{"formula": "bare GaN(10-10)", "case": "ordered monolayer of the carboxylic acid C12H24O2 (R-COOH → RCOO* + H*, R = undecyl, H* on a surface anion), 2.43 molecules per nm², 2 per cell", "xc": "rev-vdW-DF2", "remark": "not checked against measurements", "energy of reaction per attached molecule starting from the unfunctionalised substrate and the gas (negative if downhill) [eV]": -4.15, "reaction energy per unit area relative to the uncoated surface and gas-phase molecules (negative = favorable) [eV/nm²]": -10.1}
{"formula": "amorphous SiO2 bearing 4.1 OH groups per square nanometer", "case": "Cl atom (in ClOP; bonded to P) of the adsorbed product of the step O-H* + O-POCl2* → (O)2POCl* + HCl (earlier: POCl3 binds at O-H and loses Cl as HCl), coverage 0.69 per nm²", "xc": "r2SCAN+rVV10", "remark": "one small patch, and a learned potential made the glass; the surface is metastable, as it has a lower form; the product may have lower forms", "bonded Cl–P distance [Å]": 2.00, "height above the topmost non-hydrogen atom of the adsorbate-free surface [Å]": 1.9}
{"formula": "substitutional B on the Si site with added H near the Si4O5N2/Si(001) interface", "case": "1.1 Å into the Si from interface 1", "xc": "HSE", "remark": "one site in one model; shallow levels aren't counted", "stable charge state throughout the Si band gap [e]": 0.00}
{"formula": "amorphous oxide with a metal composition of In:Ga:Zn = 3:1:1", "case": "In atom (bonded to 6 O; 3.98 Å from the defect) at an O vacancy (charge 0; the missing O was bonded to 2 In, 1 Ga and 1 Zn; nearest metals Ga at 1.4 Å, In at 2.0 Å, In at 2.2 Å, Zn at 2.6 Å and Ga at 3.2 Å)", "xc": "r²SCAN", "remark": "not checked against measurements; a learned potential made the glass; it may ionize in a larger cell; with the core hole its sign may differ", "initial-state In 1s core-level binding energy shift relative to the In average in the defect-free film [eV]": -0.22, "In 1s binding energy shift without final-state effects, relative to the same atom in the absence of the defect [eV]": 0.05}
{"formula": "HfO2", "sg": "Pca21", "case": "F on O's site next to Y on Hf's site, charge +1, spin 1/2, on the O site with 3 Hf at a mean 2.10 Å, about C1 symmetry, nucleus: Hf with 7 O at 2.04 to 2.22 Å, 2.17 Å from the atom with the most spin", "xc": "DD-PBE0 on HSE06 geometries", "remark": "the electron may be partly the host's own; the isotropic part lacks core polarization", "isotropic component of the ¹⁷⁷Hf hyperfine tensor [MHz]": -19.6, "¹⁷⁷Hf anisotropic hyperfine parameter b (A∥ = a + 2b) [MHz]": 0.68}
{"formula": "HfB2", "sg": "P6/mmm", "case": "Zr migration by the vacancy mechanism, on Hf's site, paired with a vacancy of Hf", "xc": "r²SCAN", "net Bader charge of the Zr atom in the transition state [e]": 1.68, "magnetic moment of Zr at the transition state [μB]": 0, "V_rel (saddle point) [Å3]": 4.7, "nearest zirconium-boron distance at the transition state [Å]": 2.50, "nearest zirconium-hafnium distance at the transition state [Å]": 3.10}
{"formula": "dititanium nitride", "sg": "P42/mnm, #136", "case": "anti-rutile-type structure, in shear on (010) along [001], other stresses relaxed", "xc": "r²SCAN", "ρv² of the slowest elastic wave under 17.5% shear strain [GPa]": 17.0}
{"formula": "amorphous In-Zn oxide (In:Zn = 2:1)", "case": "O atom (neighbours Zn at 2.02 Å (which has 4 O), In at 2.17 Å (5 O), In at 2.20 Å (5 O), In at 2.43 Å (6 O)), defect-free, quenched sample 4, 1 eV broadening, energy scale calibrated to ZnO's measured peak", "xc": "r2SCAN with half a core hole", "remark": "not checked against measurements; a learned potential made the glass", "O K-edge XAS peak cross-section (1st of 4 peaks) [Mb]": 1.14, "oxygen K-edge photoabsorption cross section at peak 2 of 4 [Mb]": 1.06, "O K-edge XAS peak height (absolute cross section, 3rd of 4 peaks) [Mb]": 0.76, "O K-edge absorption cross section at the 4th of 4 peaks [Mb]": 0.39}